crystal & system & theory & remark & result \\
\hline
monoclinic hafnium oxide & interstitial Rh, net magnetization 1 μB (q = 0), 0 μB (q = -1) & HISS & one charge is never the lowest (negative U); a lower electronic state was found; one vibration describes it poorly; such values missed their lab check & HR factor, q = 0, starting at the q = -1 geometry 67; effective phonon energy at charge 0, 0/-1 configuration coordinate 17 meV; HR factor, q = -1, starting at the q = 0 geometry 95; effective phonon energy at charge -1, 0/-1 configuration coordinate 19 meV \\
low quartz (silica) & complex formed by an As-for-Si substitution and interstitial H, net magnetization 0 μB (q = 0), 1 μB (q = -1) & DFT-HSE06 & it has rearranged away from the named sites; one charge is never the lowest (negative U); one vibration describes it poorly; from an extrapolated curve; such values missed their lab check & HR factor, q = -1, starting at the q = 0 geometry 110 \\
alpha-alumina & Ru-for-Al substitution, overall spin moment 2 μB when the defect charge is -3, 1 μB when it is -4, metastable arrangement when it is -3 & DD-r2SCAN & one charge is never the lowest (negative U); an unsure charge correction; one vibration describes it poorly; such values missed their lab check & HR factor, q = -3, starting at the q = -4 geometry 74; effective phonon energy at charge -3, -3/-4 configuration coordinate 41 meV; effective phonon energy at charge -4, -3/-4 configuration coordinate 51 meV; full width at half maximum of the emission band at 0 K for hole capture at charge -4 0.56 eV \\
β-silicon nitride & Se-for-N substitution, N sublattice position coordinated by 3 Si atoms, mean separation 1.73 Å, total spin magnetization 0 μB (charge state +1), 1 μB (charge state 0), metastable state of the +1 defect & DFT-r2SCAN & one charge is never the lowest (negative U); one vibration describes it poorly; such values missed their lab check & HR factor, q = +1, starting at the q = 0 geometry 58; effective phonon energy at charge +1, +1/0 configuration coordinate 40 meV; effective phonon energy at charge 0, +1/0 configuration coordinate 33 meV; full width at half maximum of the emission band at 0 K for hole capture at charge 0 0.55 eV \\